Simulation summary

crystal & space group & case & functional & mean atomic volume [Å³ per atom] \\
\hline
Co-Pd-Ni compound CoPd$_{2}$Ni$_{9}$ & P4/mmm & - & EAM (force field) & 11.7 \\
WHfSi$_{2}$C$_{4}$ & P3m1 & 40% unlike-species pairs, P3m1 ordering & MS-PBEl & 12.4 \\